First-principles data

bare Mo(110), tetrakis(dimethylamido)hafnium adsorbed on a full inhibitor layer of acetylacetone (enol) (bound by Hacac → C5H7O2* + ½ H2; 3.3 per nm²), 1.54 nm² cell
functional: transition-state theory on optB88-vdW//r2SCAN+rVV10
remark: not checked against measurements; with estimated vibrations
Arrhenius activation energy of molecular desorption (250 °C): 0.82 eV
log10 of the rate constant of molecular desorption in s⁻¹ (150 °C): 9.3
log10 of the rate constant of molecular desorption in s⁻¹ (250 °C): 11.2
log10 of the rate constant of molecular desorption in s⁻¹ (350 °C): 12.4

SiOCH model surface of methylated a-SiO2 (2.8 Si-CH3/nm², 1.4 OH/nm²), bis(cyclopentadienyl)cobalt adsorbed on a full inhibitor layer of acetic acid (bound by AcOH + OH* → C2H3O2* + H2O; 0.7 per nm²), 1.45 nm² cell
functional: transition-state theory on r2SCAN+rVV10
remark: not checked against measurements; one patch of a glass that a learned potential made; the slab may have a lower form; with estimated vibrations
Arrhenius activation energy of molecular desorption (250 °C): 0.48 eV
log10 of the prefactor of molecular desorption in s⁻¹ (250 °C): 16.2
log10 of the rate constant of molecular desorption in s⁻¹ (150 °C): 10.5
log10 of the rate constant of molecular desorption in s⁻¹ (250 °C): 11.6
log10 of the rate constant of molecular desorption in s⁻¹ (350 °C): 12.3

bare W(110), HfCl4 adsorbed on a full inhibitor layer of dichlorodimethylsilane (bound by SiMe2Cl2 → SiC2H6* + 2 Cl*; 2.0 per nm²), 1.48 nm² cell
functional: transition-state theory on optB88-vdW//r2SCAN+rVV10
remark: not checked against measurements; the inhibitors move aside, over an unknown barrier; with estimated vibrations
Arrhenius activation energy of molecular desorption (250 °C): 1.09 eV
log10 of the rate constant of molecular desorption in s⁻¹ (150 °C): 5.3
log10 of the rate constant of molecular desorption in s⁻¹ (250 °C): 7.8
log10 of the rate constant of molecular desorption in s⁻¹ (350 °C): 9.5

clean ruthenium (0001) surface, MoCl5 adsorbed on a full inhibitor layer of bis(dimethylamino)dimethylsilane (bound by SiMe2(NMe2)2 → SiC6H17N2* + ½ H2; 1.9 per nm²), 1.57 nm² cell
functional: transition-state theory on optB88-vdW//r2SCAN+rVV10
remark: not checked against measurements; the adsorbed precursor is ionized, so this holds only at about one per cell; with estimated vibrations
Arrhenius activation energy of molecular desorption (400 °C): 1.92 eV
log10 of the rate constant of molecular desorption in s⁻¹ (250 °C): -1.7
log10 of the rate constant of molecular desorption in s⁻¹ (400 °C): 2.5
log10 of the rate constant of molecular desorption in s⁻¹ (550 °C): 5.1

a-Si3N4 surface bearing 4.3 NH2 groups and 4.3 NH groups per nm², bis(ethylcyclopentadienyl)ruthenium adsorbed on a full inhibitor layer of butyltrihydroxysilane (bound by Si(nBu)(OH)3 + NH2* → SiC4H11O3* + NH3; 3.4 per nm²), less one molecule per cell,, 1.16 nm² cell
functional: transition-state theory on HSE06-D3(BJ)//r2SCAN+rVV10
remark: not checked against measurements; one patch of a glass that a learned potential made; the reference layer relaxed to a lower form; the slab has a lower form; with estimated vibrations
Arrhenius activation energy of molecular desorption (250 °C): 1.17 eV
log10 of the rate constant of molecular desorption in s⁻¹ (150 °C): 4.2
log10 of the rate constant of molecular desorption in s⁻¹ (250 °C): 6.9
log10 of the rate constant of molecular desorption in s⁻¹ (350 °C): 8.7

a-Al2O3 with a surface OH coverage of 7.2 per nm², MoO2Br2 adsorbed on a full inhibitor layer of acetic acid (bound by AcOH + OH* → C2H3O2* + H2O; 5.4 per nm²), 1.11 nm² cell
functional: transition-state theory on r2SCAN+rVV10
remark: not checked against measurements; one patch of a glass that a learned potential made; the reference layer relaxed to a lower form; the slab has a lower form; with estimated vibrations
Arrhenius activation energy of molecular desorption (400 °C): 0.95 eV
log10 of the prefactor of molecular desorption in s⁻¹ (400 °C): 17.6
log10 of the rate constant of molecular desorption in s⁻¹ (250 °C): 8.5
log10 of the rate constant of molecular desorption in s⁻¹ (400 °C): 10.5
log10 of the rate constant of molecular desorption in s⁻¹ (550 °C): 11.8